Measurements on bulk SnS2 (CdI2 type (C6), P-3m1) find a smallest direct gap of 2.88 eV (direct transition, optical absorption).
Task: estimate the PBE0@PBE result for a two-dimensional (2D) nanosheet of 4H-SnS<sub>2</sub> (space group P6<sub>3</sub>mc, No. 186) (1 monolayer).
Answer: calculated minimum direct band gap 3.385 eV

Task: estimate the LDA result for GaAlAs<sub>2</sub> (space group Cm, No. 8).
Answer: a 14.78 Å, cell length b 3.975 Å, unit-cell parameter c 6.876 Å, mass density 4.580 g cm⁻³, average nearest-neighbor distance 2.436 Å and cell angle beta (conventional cell) 117.7 degrees

Q: What does PBEsol give for the VNbC(11-20) surface (space group P3m1, No. 156) (4.5 Å thick)?
A: The surface energy σ is 3.34 J/m^2.

Q: What does PBEsol give for a neutral Rh monovacancy (V<sub>Rh</sub>) (next to 4 Hf, 1 In, 3 Li and 6 Rh) in InRh<sub>4</sub>Hf<sub>2</sub>Li (space group R-3m, No. 166) (periodic cell with 32 atoms)?
A: The electronic DOS in a window of about ±0.4 eV centered on the Fermi energy is 0.390 states/eV per atom.

Task: estimate the PBEsol result for Cd<sub>4</sub>S<sub>3</sub>Te (space group R-3m, No. 166).
Answer: formation energy from the elements -0.46 eV per atom

Task: estimate the LDA result for Sn<sub>3</sub>MgO<sub>4</sub> (space group I4mm, No. 107) (remark: doubtful: it includes the strain energy of another functional's geometry).
Answer: formation energy from the elements -1.85 eV per atom

Q: What does rigid-ion Morse (force field) give for TiSiO<sub>4</sub> (space group Cmmm, No. 65) (remark: without LO-TO splitting)?
A: The highest optical phonon frequency at Γ is 953 cm-1.

Q: What does MS2 give for AlGa<sub>5</sub>P<sub>3</sub>Sb<sub>3</sub> (space group P3m1, No. 156)?
A: The calculated energy separation between the highest filled and lowest empty states is 0.000 eV.

Q: What does PBE give for the (100) surface of Sr2HfTiO6 (space group I4/m) (5.7 Å film)?
A: The average nearest-neighbor distance is 2.027 Å, the distance between the top and bottom atomic planes of the slab is 4.788 Å and the shortest interatomic distance d<sub>min</sub> is 1.776 Å.

Task: estimate the PBE result for Zr3HfCr2N6 (space group P-62m).
Answer: magnetic moment per atom 0.21 μB per atom

Task: estimate the PBE result for VHfO<sub>4</sub> (space group Cmmm, No. 65) (remark: doubtful).
Answer: electronic DOS in a window of about ±0.4 eV centered on the Fermi energy 0.417 states/eV per atom and near-E<sub>F</sub> spin polarization 99.26 %

Task: estimate the PBEsol result for a neutral Si monovacancy (V<sub>Si</sub>) (site 2 of 2) in SnGeSi<sub>2</sub>O<sub>8</sub> (space group Pm, No. 6) (48 atoms per supercell, pure elements as reference).
Answer: defect formation energy 13.86 eV

Task: estimate the PBE result for a two-dimensional (2D) nanosheet of WSe<sub>2</sub> (biaxial strain ε<sub>∥</sub> = +1%).
Answer: calculated widest band gap in the vicinity of the Fermi level 1.425 eV and calculated energy separation between the highest filled and lowest empty states 1.425 eV

Q: What does PBEsol give for the CdMgTe<sub>2</sub>(110) surface (space group I-42d, No. 122) (4.6 Å thick)?
A: The ionization potential (IP) is 5.68 eV.

Task: estimate the PBEsol result for BAl<sub>2</sub>P<sub>2</sub>As (space group Imm2, No. 44).
Answer: atomic volume 18.0 Å^3/atom

Task: estimate the PBEsol result for the AlAg<sub>3</sub>(100) surface (space group I4/mmm, No. 139) (8.0 Å thick) (remark: doubtful: the k-mesh, or the interpolation on it, may be too coarse).
Answer: work function 4.37 eV

Task: estimate the HSE06 result for the SrBaSi<sub>4</sub>(110) surface (space group C222<sub>1</sub>, No. 20) (20.0 Å thick).
Answer: ionization potential (IP) 3.43 eV

Q: What does PBEsol give for the (100) surface of TiTaSi2 (space group Immm) (3.6 Å film) (remark: doubtful: it includes the strain energy of another functional's geometry)?
A: The surface energy σ is 2.34 J/m^2.

Q: What does PBE give for Al<sub>3</sub>P<sub>2</sub>As (space group P3m1, No. 156)?
A: The calculated minimum direct band gap is 2.404 eV.

Task: estimate the PBEsol0 result for Cd<sub>3</sub>SSe<sub>2</sub> (space group Cm, No. 8).
Answer: calculated widest band gap in the vicinity of the Fermi level 2.301 eV and calculated energy separation between the highest filled and lowest empty states 2.301 eV

Q: What does PBEsol give for Al<sub>5</sub>Ta<sub>3</sub> (space group P4/mmm, No. 123)?
A: The electronic DOS in a window of about ±0.4 eV centered on the Fermi energy is 0.436 states/eV per atom.

In experiments on undoped SiC (6H, P63mc), the band gap is 3.02 eV (low temperature).
Q: What does PBEsol give for a N dopant on a C site (N<sub>C</sub>) in SiC (space group Imm2, No. 44) (+2.25% (110) epitaxial strain, dopant fraction 1/16)?
A: The calculated widest band gap in the vicinity of the Fermi level is 0.868 eV and the calculated energy separation between the highest filled and lowest empty states is 0.000 eV.

When bulk SrS (NaCl type, Fm-3m) is measured, the smallest direct gap is 4.83 eV (single crystal, 2 K, direct gap at X point).
Q: What does HSEsol give for the B1 SrS(001) surface (11.8 Å thick)?
A: The calculated minimum direct band gap is 3.282 eV.

Q: What does SevenNet-0 (machine-learned potential) give for the R-Nb<sub>2</sub>O<sub>5</sub>(100) surface (space group C2/m, No. 12) (12.9 Å thick)?
A: The surface energy σ is 0.63 J/m^2.

Task: estimate the optB88-vdW result for the Nb<sub>2</sub>TiCN<sub>2</sub>(010) surface (space group Imm2, No. 44) (4.3 Å thick) (remark: doubtful: it includes the strain energy of another functional's geometry).
Answer: surface energy σ 1.66 J/m^2

Experimentally, CdTe (zinc blende, F-43m) has an electron affinity of 4.28 eV (300 K).
Q: What does PBEsol+D3(BJ) give for the hexagonal CdTe(11-20) surface (7.0 Å thick)?
A: The electron affinity χ is 3.40 eV.

Q: What does MACE-MPA-0 (machine-learned potential) give for CdMgO<sub>2</sub> (space group P-4m2, No. 115)?
A: The atomic volume is 14.5 Å^3/atom.

Q: What does PBE give for a P dopant on a Si site (P<sub>Si</sub>) (site 4 of 5) in SnSi<sub>5</sub>C<sub>6</sub> (space group P3m1, No. 156) (1 of 15 replaced)?
A: The calculated widest band gap in the vicinity of the Fermi level is 0.945 eV and the calculated energy separation between the highest filled and lowest empty states is 0.000 eV.

Q: What does PBE+rVV10L give for a two-dimensional (2D) nanosheet of As<sub>2</sub>Se<sub>3</sub> (space group C2/m, No. 12) (1 monolayer)?
A: The ionization potential (IP) is 5.16 eV.

Task: estimate the PBE result for the SnPbSSe(11-20) surface (space group R3m, No. 160) (8.5 Å thick).
Answer: average nearest-neighbor distance 2.720 Å, distance between the top and bottom atomic planes of the slab 6.637 Å and shortest interatomic distance d<sub>min</sub> 2.640 Å

Task: estimate the vdW-DF result for HfSeTe (space group P3m1, No. 156).
Answer: electronic DOS in a window of about ±0.4 eV centered on the Fermi energy 0.188 states/eV per atom

Q: What does PBE give for a neutral Al-on-Ga antisite defect (Al<sub>Ga</sub>) (site 2 of 6) in AlGa<sub>3</sub>Sb<sub>4</sub> (space group Pm, No. 6) (32 atoms per supercell, pure elements as reference)?
A: The defect formation energy is -0.01 eV.